| compound | system | theory | remark | result |
|---|---|---|---|---|
| Si–O bond cleavage in the low-k organosilicate cluster model Si(CH$_3$)$_2$(OH)–OSi(OH)$_3$ by HF with H$_3$PO$_4$ in aqueous solution | 3 additional explicit water molecules, 1 M preassociated etchant, associative pathway | LC-ωPBE-D3(BJ)/SMD//B3LYP-D4 | this method missed its lab check | G(reactant complex) − G(separated reactants) at 25 °C 11.9 kJ mol⁻¹; relative Gibbs free energy of TS1 (Si-F bond forming and 3 H transfers, 25 °C, separated reactants set to zero) 81.0 kJ mol⁻¹; ΔG of the first intermediate (adduct) vs. separated reactants at 25 °C 54.6 kJ mol⁻¹; Gibbs energy ΔG of the 2nd intermediate (addition complex) relative to the infinitely separated reactants at 25 °C 72.7 kJ mol⁻¹; ΔG(separated reactants → product complex) at 25 °C -0.1 kJ mol⁻¹ |
| bare α-Fe2O3(01-12) | reaction Fe* + 3 CH3OH(g) → Fe vacancy holding 3 H + Fe(OCH3)3(g) at a top Fe atom (originally bonded to 5 O), 1.35 nm² cell | RPBE//r²SCAN+rVV10 | r2SCAN+rVV10 missed its lab check on which materials etch | overall reaction energy, normalised to the number of atoms removed 0.48 eV |